DFT results

initially adsorbate-free Cu(111) slab with H added at an areal density of 13.7 nm⁻², recoil ejection of Cu from the surface, kick along the outward normal to the Cu atom, which has 9 Cu-Cu and 3 Cu-H bonds to the surface and lies 0.79 Å below the highest atom, 0.66 nm² cell at 0 K by PBEsol on r2SCAN geometries (remark: the same calculation in r2SCAN missed its lab check on differences between elements' cohesive energies) => rigid dissociation energy for loss of neutral Cu (no atoms relaxed) 5.52 eV
pristine Si(100) in the p(2×2) buckled-dimer reconstruction after an uptake of 1.7 HCl nm⁻², recoil ejection of Cl from the surface, PKA: outermost Cl with 1 Cl–Si bond to the surface, direction: outward normal, cell: 1.18 nm², temperature: 0 K by r²SCAN (remark: this method missed its lab check on differences between elements' cohesive energies) => rigid dissociation energy for loss of neutral Cl (no atoms relaxed) 4.11 eV
Si0.5Ge0.5(100)-(2×1), with one H on each dimer atom, recoil ejection of H from the surface, kick along the outward normal to the H atom, which has 1 H-Ge bond to the surface and is outermost, 1.22 nm² cell at 0 K by PBEsol on r2SCAN geometries (remark: not checked against measurements) => rigid dissociation energy for loss of neutral H (no atoms relaxed) 3.16 eV
initially bare monoclinic HfO2(-111), then modified (O replaced by 2 F: 0.8 per nm²), recoil ejection of HfF from the surface, kick along the outward normal to the group HfF as a whole with ligands that it shared with its neighbours, which has 5 Hf-O, 1 Hf-F and 1 F-Hf bonds to the surface and whose Hf lies 1.23 Å below the highest atom, 1.31 nm² cell at 0 K by RPBE on r2SCAN geometries (remark: not checked against measurements) => rigid separation energy of neutral HfF from the surface (no atoms relaxed) 19.09 eV
pristine TiN(100) after an uptake of 1.4 F atoms nm⁻², recoil ejection of F from the surface, PKA: outermost F with 1 F–Ti bond to the surface, direction: outward normal, cell: 0.71 nm², temperature: 0 K by RPBE on r2SCAN geometries (remark: not checked against measurements) => rigid dissociation energy for loss of neutral F (no atoms relaxed) 5.75 eV
bare wurtzite ZnO(10-10), recoil ejection of O from the surface, momentum imparted along the outward normal to the topmost atom, O, held to the surface by 3 O-Zn bonds, 1.34 nm² surface cell at 0 K by r²SCAN (remark: not checked against measurements) => rigid dissociation energy for loss of neutral O (no atoms relaxed) 6.25 eV
initially adsorbate-free W(110) slab with Cl added at an areal density of 10.6 nm⁻², recoil ejection of Cl from the surface, PKA: outermost Cl with 1 Cl–W bond to the surface, direction: outward normal, cell: 0.85 nm², temperature: 0 K by r²SCAN (remark: this method missed its lab check on differences between elements' cohesive energies) => rigid dissociation energy for loss of neutral Cl (no atoms relaxed) 3.61 eV
α-cristobalite SiO2(101) with 4.9 single silanols per nm², recoil ejection of Si(OH) from the surface, recoil group: whole Si(OH), direction: outward normal, Si-O bonds to surface: 3, depth of group's Si below highest atom: 1.59 Å, cell: 1.63 nm², temperature: 0 K by RPBE on r2SCAN geometries (remark: not checked against measurements) => rigid separation energy of neutral Si(OH) from the surface (no atoms relaxed) 14.62 eV
bare AlN(10-10), recoil ejection of N from the surface, kick 50° from the outward normal at a random open azimuth to the N atom, which has 3 N-Al bonds to the surface and is outermost, 0.93 nm² cell at 0 K by r²SCAN (remark: not checked against measurements) => rigid dissociation energy for loss of neutral N (no atoms relaxed) 8.98 eV
β-Si3N4(0001) with 6.0 F and 6.0 NH per nm², recoil ejection of NH from the surface, kick 50° from the outward normal at a random open azimuth to the group NH as a whole, which has 2 N-Si bonds to the surface and whose N lies 1.32 Å below the highest atom, 1.50 nm² cell at 0 K by PBEsol on r2SCAN geometries (remark: not checked against measurements) => rigid separation energy of neutral NH from the surface (no atoms relaxed) 7.86 eV
WSe2 (monolayer), recoil ejection of Se from the surface, momentum imparted along the outward normal to the topmost atom, Se, held to the surface by 3 Se-W bonds, 1.51 nm² surface cell at 0 K by r2SCAN+rVV10 on r2SCAN geometries (remark: not checked against measurements) => rigid dissociation energy for loss of neutral Se (no atoms relaxed) 6.07 eV
p(2×2) asymmetric-dimer model of clean Ge(100), recoil ejection of Ge from the surface, kick 25° from the outward normal at a random open azimuth to the Ge atom, which has 3 Ge-Ge bonds to the surface and is outermost, 1.28 nm² cell at 0 K by PBEsol on r2SCAN geometries (remark: the same calculation in r2SCAN missed its lab check on differences between elements' cohesive energies) => rigid dissociation energy for loss of neutral Ge (no atoms relaxed) 5.23 eV